Pt2Co4MoTa [No. 38]
functional: BEEF-vdW
density of states within about 0.4 eV of the Fermi energy: 0.810 states/eV per atom
degree of spin polarisation around EF: -15.27 %
maximum site-projected spin moment: 0.789 μB

Sc4Mg5Ca [No. 123], Va_Sc^0 defect (next to 8 Mg and 6 Sc), supercell of 40 atoms
functional: BEEF-vdW
density of states within about 0.4 eV of the Fermi energy: 1.106 states/eV per atom

Ir3VY2 [No. 166], Ir_V^0 defect, supercell of 24 atoms
functional: DFT-PBEsol
density of states within about 0.4 eV of the Fermi energy: 0.669 states/eV per atom

Cu6Co3Ti2Zr [No. 69]
functional: DFT (LDA)
density of states within about 0.4 eV of the Fermi energy: 0.422 states/eV per atom

Pt3ZrMg2 [No. 123], Zr_Pt^0 defect (next to 8 Mg and 4 Pt), supercell of 24 atoms
functional: MS-B86bl
density of states within about 0.4 eV of the Fermi energy: 0.581 states/eV per atom

SnAgY2 [No. 123]
functional: rMS-RPBEl
density of states within about 0.4 eV of the Fermi energy: 0.757 states/eV per atom

HfTi5Ga6 [Immm]
functional: HISS
density of states within about 0.4 eV of the Fermi energy: 0.427 states/eV per atom

Cd2Re3Mn3Ge4 [No. 65]
functional: DFT-HSE06
density of states within about 0.4 eV of the Fermi energy: 0.414 states/eV per atom
degree of spin polarisation around EF: -39.51 %
maximum site-projected spin moment: 3.974 μB

La2Ir3CoSi4 [P-4m2], neutral Si vacancy (next to 2 Co, 2 Ir and 1 Si), 30-atom cell
functional: HISS
density of states within about 0.4 eV of the Fermi energy: 0.327 states/eV per atom

Co6SiGe2 [No. 189], Zn_Ge defect, substituted fraction x = 1/6
functional: r2SCAN+rVV10
density of states within about 0.4 eV of the Fermi energy: 0.817 states/eV per atom
degree of spin polarisation around EF: -67.01 %
maximum site-projected spin moment: 1.510 μB

AuSn4Sb3 [Pmn21]
functional: DFT-r2SCAN
density of states within about 0.4 eV of the Fermi energy: 0.156 states/eV per atom

Zr4CN3 [No. 2]
functional: HISS
density of states within about 0.4 eV of the Fermi energy: 0.233 states/eV per atom

GaPd6Ca2 [No. 12]
functional: DFT-r2SCAN
density of states within about 0.4 eV of the Fermi energy: 0.350 states/eV per atom
Hill shear modulus: 35.40 GPa
Hill-averaged Young's modulus: 95.85 GPa
Hill-averaged Poisson ratio: 0.354
polycrystalline longitudinal sound velocity: 4.406 km/s
polycrystalline transverse sound velocity: 2.096 km/s

Al2Ga2Mg [No. 139]
functional: DFT-HSE06
remark: doubtful
density of states within about 0.4 eV of the Fermi energy: 0.235 states/eV per atom

Pt2Si [No. 139], Hf_Pt defect, substituted fraction x = 1/16
functional: DFT-r2SCAN
density of states within about 0.4 eV of the Fermi energy: 0.355 states/eV per atom

Nb2TaV2C5 [No. 12], H_i^0 defect, supercell of 30 atoms
functional: DFT-PBEsol
density of states within about 0.4 eV of the Fermi energy: 0.412 states/eV per atom

WTiMo2Se8 [Imm2], neutral Mo-on-Se antisite (site 4 of 4), 24-atom cell
functional: rVV10
density of states within about 0.4 eV of the Fermi energy: 0.210 states/eV per atom

NiSiP2 [No. 156], Sn_Si defect, with 11.1% tin
functional: DFT-PBEsol
remark: doubtful: this method may have relaxed the cell to another structure than the given one
density of states within about 0.4 eV of the Fermi energy: 0.355 states/eV per atom

TaSi6C7 [No. 160], N_C defect (site 2 of 7), with 14.3% nitrogen
functional: PBEsol+SOC
density of states within about 0.4 eV of the Fermi energy: 0.166 states/eV per atom

Ni2Fe3Y [No. 191], Y_Fe^0 defect, supercell of 36 atoms
functional: DFT-r2SCAN
density of states within about 0.4 eV of the Fermi energy: 0.780 states/eV per atom
degree of spin polarisation around EF: -54.22 %
cell spin magnetic moment: 47.81 μB
maximum site-projected spin moment: 2.871 μB

Ni7RhYMg3 [No. 8], Ca_Mg defect (next to 1 Mg, 9 Ni, 3 Rh and 3 Y), substituted fraction x = 1/9
functional: DFT-PBEsol
density of states within about 0.4 eV of the Fermi energy: 0.914 states/eV per atom

PdTl2 [I4/mcm], Pt substituting for Pd, 1 in 8
functional: DFT-PBEsol
density of states within about 0.4 eV of the Fermi energy: 0.420 states/eV per atom

AgTi2 [No. 139], Y_Ti defect, substituted fraction x = 1/18
functional: WC
density of states within about 0.4 eV of the Fermi energy: 0.797 states/eV per atom

LaYBiTe [R3m], Br substituting for Te, 1 in 7
functional: DFT-r2SCAN
density of states within about 0.4 eV of the Fermi energy: 0.494 states/eV per atom